First-principles data

Formula; Symmetry; Theory; Remark; Maximum zone-center phonon frequency (no LO-TO splitting) [cm-1]
Hf2ZnIn; P4/mmm; PBEsol; without LO-TO splitting; 190
Ni6AuZn5; P2/m; MACE-MPA-0 (machine-learned potential); without LO-TO splitting; 236
Zn5S2SeTe2; I-4m2; Stillinger-Weber (force field); without LO-TO splitting; 425
In5Bi; R32; PBEsol; without LO-TO splitting; 100
Ca2AgN; Cmcm; PET-OMAD-S (machine-learned potential); without LO-TO splitting; 459
In2PSb; P21/m; PET-OMAD-S (machine-learned potential); without LO-TO splitting; 258
GdCuGe; P63/mmc; r²SCAN; without LO-TO splitting; 235
ScNb2Si2; P4/mbm; PBEsol; without LO-TO splitting; 459
RbTl2F7; Cmmm; PBEsol; without LO-TO splitting; 474
BaAuNiSn2; P4/nmm; SevenNet-l3i5 (machine-learned potential); without LO-TO splitting; 150
Y4Ga2N; I4/mmm; PET-OMat-S (machine-learned potential); without LO-TO splitting; 434
Pb2TaRuO6; R-3; SevenNet-l3i5 (machine-learned potential); without LO-TO splitting; 790